Calculated properties

Task: estimate the DFT-PBEsol result for a neutral Pt interstitial in Sr8PtBi5 in I-4 (28-atom cell, from the pure elements).
Answer: defect formation energy -0.50 eV

Task: estimate the DFT (r2SCAN) result for a neutral vacancy on the Zn sublattice (V_{Zn}) (site 2 of 2) in Hg2Zn2Se3Te in R3m, no. 160 (32-atom supercell) (remark: doubtful).
Answer: net spin moment of the cell 0.222 μB and largest spin moment on one atom 0.064 μB

Task: estimate the DFT (r2SCAN) result for neutral interstitial I (I_{i}) in RbFeO6I in P312, no. 149 (27-atom host supercell, chemical potentials taken from the elemental phases).
Answer: defect formation energy 2.74 eV

Q: What does DFT (r2SCAN) give for a Cr atom occupying a vanadium lattice site (Cr_{V}) (6-fold site) in Ta4V9 in R-3m, no. 166 (site fraction 1/36)?
A: The density of states within about 0.4 eV of the Fermi level is 1.070 states/eV per atom.

Q: What does AM05 give for Y substituting for La in LaPtBN in P4/nmm (1 in 8)?
A: The density of states within about 0.4 eV of the Fermi level is 0.303 states/eV per atom.

Task: estimate the hybrid DFT (HSE06) result for a neutral vacancy on the O sublattice (V_{O}) (next to 1 Zn) in CdZn3SnO6 in R3m, no. 160 (33-atom supercell).
Answer: calculated widest gap near the Fermi level 1.835 eV and calculated gap between filled and empty levels 1.835 eV

Task: estimate the PET-MAD-S 1.6 (machine-learned potential) result for Ge2Si5C in I-4, no. 82.
Answer: bulk modulus 102 GPa

Task: estimate the r2SCAN+rVV10 result for Nb substituting for Fe in FeSn2 in I4/mcm (12.5% Nb) (remark: not the ground state).
Answer: density of states within about 0.4 eV of the Fermi level 0.522 states/eV per atom, spin polarisation near the Fermi level -20.45 %, net spin moment of the cell 14.61 μB and largest spin moment on one atom 2.568 μB

Task: estimate the DFT-PBEsol result for Hf3ZrSe4H8 in R3m, no. 160.
Answer: bulk modulus 113 GPa

Task: estimate the HISS result for the (010) face of Ba2CaTaO6 in C2/m, no. 12 (thickness t = 8.9 Å).
Answer: work function 6.80 eV

Task: estimate the r2SCAN+rVV10 result for a Ga atom occupying an Al lattice site (Ga_{Al}) (site 1 of 2) in defect chalcopyrite cadmium aluminum selenide in I-4, no. 82 (site fraction 1/10) (remark: doubtful: it includes the strain energy of another functional's geometry).
Answer: substitution energy 0.81 eV

Task: estimate the DFT-PBEsol result for ordered Cd0.8Zn0.2S in I-4, no. 82.
Answer: energy of formation -0.65 eV/atom